{"compound": "aqueous reaction in which the HO2⁻ anion oxidizes the germanium–silicon bond of the SiGe model cluster GeH2(SiH3)-SiH3", "system": "2 further explicit waters, etchant at 1 mol/L, multistep oxidation", "method": "PBE0-D3(BJ)/SMD//B3LYP-D4", "remark": "this method missed its lab check; the change with temperature is unreliable; ωB97M-V's barriers for Ge and SiGe are far above those from measured etch rates", "lg(k/s⁻¹) per bond from Eyring theory at 80 °C and c(etchant) = 1 mol/L": 5.2}
{"compound": "the aqueous cleavage of the B-O bond of BF2-OSi(OH)3 (a cluster model of borosilicate glass) by F⁻", "system": "3 further explicit waters, etchant at 1 mol/L, associative path", "method": "LC-ωPBE-D3(BJ)/SMD//B3LYP-D4", "remark": "this method missed its lab check; the change with temperature is unreliable; a lower path may exist", "lg(k/s⁻¹) per bond from Eyring theory at 80 °C and c(etchant) = 1 mol/L": -6.9}
{"compound": "NH3 attack on cluster-modeled low-k organosilicate (Si(CH3)(OH)2-OSiH3) in water with Si-O bond rupture", "system": "3 further explicit waters, etchant at 1 mol/L, associative path", "method": "LC-ωPBE-D3(BJ)/SMD//B3LYP-D4", "remark": "this method missed its lab check; the change with temperature is unreliable", "lg(k/s⁻¹) per bond from Eyring theory at 80 °C and c(etchant) = 1 mol/L": -5.5}
{"compound": "oxidation of the Si–H bond in the SiGe cluster model SiH(GeH3)F–H by H2O2 in aqueous solution", "system": "3 further explicit waters, etchant at 1 mol/L, multistep oxidation", "method": "DLPNO-CCSD(T)/CBS//B3LYP-D4 plus ωB97M-V/SMD solvation", "remark": "this method missed its lab check; the change with temperature is unreliable", "lg(k/s⁻¹) per bond from Eyring theory at 80 °C and c(etchant) = 1 mol/L": -4.6}
{"compound": "the aqueous cleavage of the Si-O bond of Si(NH2)3-OSiH3 (a cluster model of silicon oxynitride) by H3PO4", "system": "3 further explicit waters, etchant at 1 mol/L, associative path", "method": "PBE0-D3(BJ)/SMD//B3LYP-D4", "remark": "this method missed its lab check; the change with temperature is unreliable; probably overstates the barrier, as another protonated group would leave first", "lg(k/s⁻¹) per bond from Eyring theory at 80 °C and c(etchant) = 1 mol/L": -3.7, "lg(k/s⁻¹) per bond from Eyring theory at 160 °C and c(etchant) = 1 mol/L": -0.6}
{"compound": "aqueous Ge-Si scission with NH3 as the etching species (GeH2(SiH3)-SiH3 cluster for SiGe)", "system": "3 further explicit waters, etchant at 1 mol/L, direct path with no adduct", "method": "r²SCAN-D4/SMD//B3LYP-D4", "remark": "this method missed its lab check; the change with temperature is unreliable; ωB97M-V's barriers for Ge and SiGe are far above those from measured etch rates", "lg(k/s⁻¹) per bond from Eyring theory at 80 °C and c(etchant) = 1 mol/L": -14.1}
{"compound": "the aqueous cleavage of the Si-N bond of SiH(NH2)2-NHSiH3 (a cluster model of hydrogen-rich nitride or polysilazane) by acid hydrolysis with H3O⁺", "system": "3 further explicit waters, etchant at 1 mol/L, associative path", "method": "LC-ωPBE-D3(BJ)/SMD//B3LYP-D4", "remark": "this method missed its lab check; the change with temperature is unreliable; probably overstates the barrier, as another protonated group would leave first; another path, with a much lower barrier, may be taken instead; ωB97M-V's Si-N barriers are far below those from measured etch rates", "lg(k/s⁻¹) per bond from Eyring theory at 80 °C and c(etchant) = 1 mol/L": 4.6, "lg(k/s⁻¹) per bond from Eyring theory at 160 °C and c(etchant) = 1 mol/L": 5.8}
{"compound": "the aqueous cleavage of the Si-Si bond of SiH2-SiH2 in the ring SiH2(SiH2)3 (a cluster model of amorphous silicon) by F⁻", "system": "3 further explicit waters, etchant at 1 mol/L, associative path", "method": "r²SCAN-D4/SMD//B3LYP-D4", "remark": "this method missed its lab check; the change with temperature is unreliable", "lg(k/s⁻¹) per bond from Eyring theory at 80 °C and c(etchant) = 1 mol/L": 4.2}
{"compound": "HF2⁻-mediated Si–N bond breaking in the Si(NH2)3-NHSiF3 cluster model of silicon nitride in water", "system": "3 further explicit waters, etchant at 1 mol/L, associative path", "method": "LC-ωPBE-D3(BJ)/SMD//B3LYP-D4", "remark": "this method missed its lab check; the change with temperature is unreliable; probably overstates the barrier, as another protonated group would leave first; ωB97M-V's Si-N barriers are far below those from measured etch rates", "lg(k/s⁻¹) per bond from Eyring theory at 80 °C and c(etchant) = 1 mol/L": 1.7}
{"compound": "aqueous Si-Ge scission with HF as the etching species (SiH(SiH3)2-GeH3 cluster for SiGe)", "system": "3 further explicit waters, etchant at 1 mol/L, associative path", "method": "PBE0-D3(BJ)/SMD//B3LYP-D4", "remark": "this method missed its lab check; the change with temperature is unreliable; ωB97M-V's barriers for Ge and SiGe are far above those from measured etch rates", "lg(k/s⁻¹) per bond from Eyring theory at 80 °C and c(etchant) = 1 mol/L": -5.0}
{"compound": "Si–Ge bond oxidation by peracetic acid in water (Si(GeH3)2(OH)–GeH3 cluster model of SiGe)", "system": "3 further explicit waters, etchant at 1 mol/L, multistep oxidation", "method": "PBE0-D3(BJ)/SMD//B3LYP-D4", "remark": "this method missed its lab check; the change with temperature is unreliable; ωB97M-V's barriers for Ge and SiGe are far above those from measured etch rates", "lg(k/s⁻¹) per bond from Eyring theory at 80 °C and c(etchant) = 1 mol/L": -0.5}
{"compound": "splitting of the Ge–H bond in Ge(GeH3)2F–H (a cluster mimicking Ge) by molecular water under aqueous conditions", "system": "3 further explicit waters, in pure water, associative path", "method": "r²SCAN-D4/SMD//B3LYP-D4", "remark": "this method missed its lab check; the change with temperature is unreliable; ωB97M-V's barriers for Ge and SiGe are far above those from measured etch rates", "log10 of the pseudo-first-order Eyring rate constant per bond in s⁻¹ at 80 °C in pure water": -5.2, "log10 of the pseudo-first-order Eyring rate constant per bond in s⁻¹ at 160 °C in pure water": -3.5}
{"compound": "the aqueous cleavage of the Ga-P bond of Ga(OH)2(H2O)-PH2 (a cluster model of GaP) by HBr", "system": "3 further explicit waters, etchant at 1 mol/L, its parts already together, a path on which the metal first binds the new group", "method": "r²SCAN-D4/SMD//B3LYP-D4", "remark": "this method missed its lab check; the change with temperature is unreliable; the metal has fewer neighbors than in many solids, so may react far more easily than its film; the metal may hold too few waters; ωB97M-V's barriers on metals are below measured ones", "log10 of the pseudo-first-order Eyring rate constant per bond in s⁻¹ at 80 °C and 1 mol/L preassociated etchant": 4.5}
{"compound": "Si–Si cleavage step in silicon wet etching by aqueous HF/acetic acid (cluster model Si(SiH3)(OH)2-SiH3)", "system": "3 further explicit waters, etchant at 1 mol/L, its parts already together, associative path", "method": "ωB97M-V/C-PCM//B3LYP-D4", "remark": "this method missed its lab check; the change with temperature is unreliable", "log10 of the pseudo-first-order Eyring rate constant per bond in s⁻¹ at 80 °C and 1 mol/L preassociated etchant": -0.6}
{"compound": "breaking of the Si-N bond of the SiN_x model cluster Si(NHSiH3)(NH2)2-NHSiH3 by the HF/H3O⁺ pair in water", "system": "3 further explicit waters, etchant at 1 mol/L, its parts already together, associative path", "method": "ωB97M-V/C-PCM//B3LYP-D4", "remark": "this method missed its lab check; the change with temperature is unreliable; probably overstates the barrier, as another protonated group would leave first; ωB97M-V's Si-N barriers are far below those from measured etch rates", "log10 of the pseudo-first-order Eyring rate constant per bond in s⁻¹ at 80 °C and 1 mol/L preassociated etchant": 3.5}
{"compound": "aqueous cleavage of the Si-H bond of Si(OSiH3)(SiH3)2-H (a cluster model of silicon's native oxide) by water", "system": "3 further explicit waters, in pure water, associative path", "method": "PBE0-D3(BJ)/SMD//B3LYP-D4", "remark": "this method missed its lab check; the change with temperature is unreliable", "log10 of the pseudo-first-order Eyring rate constant per bond in s⁻¹ at 80 °C in pure water": -1.7, "log10 of the pseudo-first-order Eyring rate constant per bond in s⁻¹ at 160 °C in pure water": -0.7}
{"compound": "Si–O bond cleavage in SiF3-OSi(OH)3 (a cluster model of SiO2) by HF2⁻ in aqueous solution", "system": "3 further explicit waters, etchant at 1 mol/L, associative path", "method": "DLPNO-CCSD(T)/CBS//B3LYP-D4 plus ωB97M-V/SMD solvation", "remark": "this method missed its lab check; the change with temperature is unreliable", "lg(k/s⁻¹) per bond from Eyring theory at 80 °C and c(etchant) = 1 mol/L": 8.7}
{"compound": "aqueous cleavage of the Si-N bond of Si(NHSiH3)3-NH2 (a cluster model of silicon nitride) by H2O2 (keeping its O-O bond)", "system": "3 further explicit waters, etchant at 1 mol/L, associative path", "method": "LC-ωPBE-D3(BJ)/SMD//B3LYP-D4", "remark": "this method missed its lab check; the change with temperature is unreliable; ωB97M-V's Si-N barriers are far below those from measured etch rates", "lg(k/s⁻¹) per bond from Eyring theory at 80 °C and c(etchant) = 1 mol/L": 3.0}
{"compound": "Si–N bond scission by aqueous HF/H3PO4 in the SiN_x model cluster Si(OH)3-NHSiH3", "system": "3 further explicit waters, etchant at 1 mol/L, its parts already together, associative path", "method": "PBE0-D3(BJ)/SMD//B3LYP-D4", "remark": "this method missed its lab check; the change with temperature is unreliable; ωB97M-V's Si-N barriers are far below those from measured etch rates", "log10 of the pseudo-first-order Eyring rate constant per bond in s⁻¹ at 80 °C and 1 mol/L preassociated etchant": 4.7, "log10 of the pseudo-first-order Eyring rate constant per bond in s⁻¹ at 160 °C and 1 mol/L preassociated etchant": 4.2}
{"compound": "aqueous Ge-O scission with HCl as the etching species (GeH2(SiH3)-OH cluster for SiGe)", "system": "3 further explicit waters, etchant at 1 mol/L, its parts already together, associative path", "method": "DLPNO-CCSD(T)/CBS//B3LYP-D4 plus ωB97M-V/SMD solvation", "remark": "this method missed its lab check; the change with temperature is unreliable", "log10 of the pseudo-first-order Eyring rate constant per bond in s⁻¹ at 80 °C and 1 mol/L preassociated etchant": 6.9}
{"compound": "the aqueous cleavage of the Si-H bond of Si(OSiH3)(SiH3)2-H (a cluster model of silicon's native oxide) by F⁻", "system": "3 further explicit waters, etchant at 1 mol/L, associative path", "method": "ωB97M-V/C-PCM//B3LYP-D4", "remark": "this method missed its lab check; the change with temperature is unreliable", "lg(k/s⁻¹) per bond from Eyring theory at 80 °C and c(etchant) = 1 mol/L": -2.0}
{"compound": "the aqueous cleavage of the B-O bond of B(OH)F-OSi(OH)3 (a cluster model of borosilicate glass) by H3PO4", "system": "3 further explicit waters, etchant at 1 mol/L, associative path", "method": "r²SCAN-D4/SMD//B3LYP-D4", "remark": "this method missed its lab check; the change with temperature is unreliable", "lg(k/s⁻¹) per bond from Eyring theory at 80 °C and c(etchant) = 1 mol/L": 6.1, "lg(k/s⁻¹) per bond from Eyring theory at 160 °C and c(etchant) = 1 mol/L": 5.1}
{"compound": "rupture of the Si–Si bond in Si(SiH3)F2-SiH3 (a cluster representing silicon) on acid hydrolysis with H3O⁺ in aqueous medium", "system": "3 further explicit waters, etchant at 1 mol/L, direct path with no adduct", "method": "PBE0-D3(BJ)/SMD//B3LYP-D4", "remark": "this method missed its lab check; the change with temperature is unreliable; probably too high, as the hydronium must stay beside the bond", "lg(k/s⁻¹) per bond from Eyring theory at 80 °C and c(etchant) = 1 mol/L": -11.2, "lg(k/s⁻¹) per bond from Eyring theory at 160 °C and c(etchant) = 1 mol/L": -8.5}
{"compound": "Si–Si cleavage step in silicon wet etching by aqueous HF/acetic acid (cluster model Si(SiH3)F2-SiH3)", "system": "3 further explicit waters, etchant at 1 mol/L, its parts already together, associative path", "method": "ωB97M-V/C-PCM//B3LYP-D4", "remark": "this method missed its lab check; the change with temperature is unreliable; rough, as its top isn't a saddle; B3LYP-D4 and ωB97M-V disagree, so the saddle may be misplaced", "log10 of the pseudo-first-order Eyring rate constant per bond in s⁻¹ at 80 °C and 1 mol/L preassociated etchant": -2.4}